Simulation summary

With r²SCAN (VASP, unrelaxed), we obtain for the S_Ge defect at film site 1 of the a-Ti0.50(Si,Ge)0.50/Si0.5Ge0.5 contact (coordinated by 5 Ti and 1 Ge, wide sample 3) a segregation energy from the bulk of -2.93 eV and a shift of the electron barrier of -0.0127 eV.

With PET-MAD (a learned potential, unrelaxed), we obtain for B for Si in plane 3 (site 1, with 4 Si as neighbours) at a contact of amorphous Co0.50Si0.50 on Si, sample 3 a segregation energy from the bulk of 0.0247 eV.

Calculations on In for Ge in plane 3 (site 4, with 1 Ti, 1 Ge and 3 Si as neighbours) at a contact of amorphous Ti0.33(Si,Ge)0.67 on Si0.5Ge0.5, sample 4 with r²SCAN (our DFT code, unrelaxed, spin orbit: False) yield a segregation energy from the bulk of -0.735 eV and a shift of the electron barrier of 0.487 eV.

Calculations on In for Si in plane 2 (site 3, with 1 Hf and 4 Si as neighbours) at a contact of amorphous Hf0.50Si0.50 on Si, sample 4 with r²SCAN (VASP, relaxed, spin orbit: False) yield a segregation energy from the bulk of -0.985 eV, a shift of the electron barrier of 0.133 eV and a volume added by the dopant of 1.89 Å³.